{"compound": "orthorhombic NiSi", "space_group": "Pmmn, orthorhombic", "method": "r2SCAN", "modulus of elasticity in shear [GPa]": 81, "Young's modulus E [GPa]": 212, "experiment": "NiSi (Pnma): Young's modulus = 132 GPa (average for polycrystalline thin film)"}
{"compound": "tetragonal CdLi8", "space_group": "I4/mmm, tetragonal", "method": "r2SCAN", "modulus of elasticity in shear [GPa]": 7, "Young's modulus E [GPa]": 17}
{"compound": "orthorhombic SnCoY", "space_group": "Pnma, orthorhombic", "method": "r2SCAN", "modulus of elasticity in shear [GPa]": 51, "Young's modulus E [GPa]": 125}
{"compound": "La6Ir3Pt", "space_group": "P21/m", "method": "r2SCAN", "modulus of elasticity in shear [GPa]": 16, "Young's modulus E [GPa]": 43}
{"compound": "orthorhombic Cd2MgSe2S", "space_group": "Cmc21, orthorhombic", "method": "r2SCAN+rVV10", "modulus of elasticity in shear [GPa]": 16, "Young's modulus E [GPa]": 43}
{"compound": "tetragonal TiTbGe", "space_group": "I4/mmm, tetragonal", "method": "r2SCAN", "modulus of elasticity in shear [GPa]": 59, "Young's modulus E [GPa]": 145}
{"compound": "RbCu3S2", "space_group": "C2/m", "method": "r2SCAN+rVV10", "modulus of elasticity in shear [GPa]": 24, "Young's modulus E [GPa]": 63}
{"compound": "rhombohedral TbLiS2", "space_group": "R-3m, rhombohedral", "method": "r2SCAN+rVV10", "modulus of elasticity in shear [GPa]": 33, "Young's modulus E [GPa]": 82}
{"compound": "Y4ThN4", "space_group": "R-3m", "method": "r2SCAN", "modulus of elasticity in shear [GPa]": 65, "Young's modulus E [GPa]": 166}
{"compound": "triclinic Fe3MnBi4O12", "space_group": "P1, triclinic", "method": "r2SCAN+rVV10", "modulus of elasticity in shear [GPa]": 45, "Young's modulus E [GPa]": 119}
{"compound": "beta-Rb2C2O4", "method": "r2SCAN", "modulus of elasticity in shear [GPa]": 12, "Young's modulus E [GPa]": 31}
{"compound": "tetragonal TiOF", "space_group": "P4/mmm, tetragonal", "method": "r2SCAN", "modulus of elasticity in shear [GPa]": 104, "Young's modulus E [GPa]": 266}
{"compound": "V6PdGe", "space_group": "Pm-3", "method": "r2SCAN", "modulus of elasticity in shear [GPa]": 86, "Young's modulus E [GPa]": 219}
{"compound": "SrNH", "space_group": "Pnma", "method": "r2SCAN+rVV10", "modulus of elasticity in shear [GPa]": 38, "Young's modulus E [GPa]": 94}
{"compound": "orthorhombic Al4NiSr", "space_group": "Pmma, orthorhombic", "method": "r2SCAN", "modulus of elasticity in shear [GPa]": 50, "Young's modulus E [GPa]": 116}
{"compound": "monoclinic Ta3ErO9", "space_group": "P21/m, monoclinic", "method": "r2SCAN", "modulus of elasticity in shear [GPa]": 115, "Young's modulus E [GPa]": 294}
{"compound": "tetragonal GaAg2BSe4", "space_group": "I-4, tetragonal", "method": "r2SCAN", "modulus of elasticity in shear [GPa]": 15, "Young's modulus E [GPa]": 43}
{"compound": "BaSm2O4", "space_group": "Pnma", "method": "r2SCAN", "modulus of elasticity in shear [GPa]": 56, "Young's modulus E [GPa]": 143}
{"compound": "orthorhombic Ag3Ir", "space_group": "Cmmm, orthorhombic", "method": "r2SCAN", "modulus of elasticity in shear [GPa]": 46, "Young's modulus E [GPa]": 123}
{"compound": "Ga8Ta7VF48", "space_group": "P1", "method": "r2SCAN", "modulus of elasticity in shear [GPa]": 5, "Young's modulus E [GPa]": 13}
{"compound": "orthorhombic In5Co2Hf4", "space_group": "Pbam, orthorhombic", "method": "r2SCAN", "modulus of elasticity in shear [GPa]": 56, "Young's modulus E [GPa]": 143}
{"compound": "Sb4Te3Se3", "space_group": "Pmc21", "method": "r2SCAN+rVV10", "modulus of elasticity in shear [GPa]": 9, "Young's modulus E [GPa]": 25}
{"compound": "Cs2GeTe4", "space_group": "Pnma", "method": "r2SCAN", "modulus of elasticity in shear [GPa]": 9, "Young's modulus E [GPa]": 21}
{"compound": "La2InTe", "space_group": "Cmcm", "method": "r2SCAN", "modulus of elasticity in shear [GPa]": 28, "Young's modulus E [GPa]": 71}